Compound; Space group; experiment; Functional; Result
LiCu2O2; Cmmm; -; r²SCAN; "ρ 5.70 g/cm3; energy relative to competing phases 25 meV atom⁻¹; atomization energy per atom 4.09 eV per atom; electronic DOS g(EF) 0.32 per eV per atom"
hexagonal MgMn4Se5; P6_3/mmc; -; r2SCAN+rVV10; "degree of spin polarisation of a current flowing in the best direction 0.0 %; maximum altermagnetic splitting ΔE_max 0.00 eV; average altermagnetic (AM) splitting of opposite-spin bands 0.000 eV; energy gain of the most stable altermagnetic configuration over the lowest non-altermagnetic one -3.4 meV per magnetic atom"
orthorhombic SrCo3O5; Cmcm; -; r²SCAN; computed direct gap Eg^dir 1.15 eV
monoclinic MgBeSiC2; P2/m; -; HSEsol; "computed direct gap Eg^dir 2.87 eV; ρ 3.05 g/cm3"
Na4HgO3; C2/m; -; r²SCAN; "ρ 4.27 g/cm3; energy relative to competing phases 173 meV atom⁻¹; electronic DOS g(EF) 0.11 per eV per atom"
triclinic C3H5N3S2; P1; -; r2SCAN+D4; formation energy 0.10 eV per atom
hexagonal SrF2 (strontium fluoride); P-62m; SrF2 (Fm-3m): formation enthalpy -1217.7 kJ/mol (298 K); r2SCAN+rVV10; formation energy -4.26 eV per atom
cubic Ag6PdCl8; Fm-3m; -; r²SCAN; formation energy -0.63 eV per atom